Simulation summary

Cu4ZnAl [C2/m] by HSE06 -> computed band gap 0.0 eV
Ru3Pt2PdNi6 [Pmm2] by HSE06 -> computed band gap 0.0 eV
HfAuAg [I4mm] by HISS -> computed band gap 0.0 eV
Ta2O5 [P-1], same cell size and shape as V2O5 by LMBJ -> computed band gap 4.5 eV [experiment: Ta2O5 (phase not stated): band gap 4.0 eV (n-type)]
Al6Te2Se3S [P3m1] by HSE06+D3(BJ) -> computed band gap 1.4 eV
HfZrO4 [I41/a] by LDA -> computed band gap 4.2 eV
Ta5Nb3Mn4In4 [I4mm] by HSE06 -> computed band gap 0.0 eV
Sr2AsCl [R-3m] by r2SCAN -> computed band gap 1.7 eV
TiCoIrCu [P4222] by r²SCAN+rVV10 -> computed band gap 0.0 eV
RuNi3Cu4 [Cmm2], under +2.25% shear between [010] and [100] by PBEsol -> computed band gap 0.0 eV
scheelite SrWO4 [I41/a] by HSE06 -> computed band gap 6.1 eV
SbAlCl6 [C2/m], +1% equibiaxial strain in (010) by HSE06+D3 -> computed band gap 4.6 eV
Fe4MnRuPt4Ni2 [P4mm] by HSE12s -> computed band gap 0.0 eV
tetragonal PbTiO3 [P4mm], +2.25% shear strain between [110] and [001] by r2SCAN -> computed band gap 2.2 eV
CuCN2 [P63/mmc] by PBEsol -> computed band gap 0.0 eV
LuNi4Cu3O12 [Im-3] by PBEsol+DMFT -> computed band gap 0.0 eV
Hf4Mo [C2/m] by HSE06 -> computed band gap 0.0 eV
LiPbCoH6 [P3m1] by r²SCANh -> computed band gap 2.7 eV
CdHg3S4 [P-43m] by BLYP -> computed band gap 0.0 eV
Ti2InGa [P4/mmm] by HSE12s -> computed band gap 0.0 eV
GaBr2 [Cm], on the lattice of GaI2 by HSE06 -> computed band gap 4.4 eV
BaSn2Te3 [P-3m1], P3m1 order with 33% unlike pairs by vdW-DF3-opt1 -> computed band gap 0.6 eV
VMnAl2 [P4/mmm], (001) in-plane biaxial strain of +3%, no out-of-plane cell relaxation by PBEsol -> computed band gap 0.0 eV
Ru7Co [Fm-3m] by HSE03 -> computed band gap 0.0 eV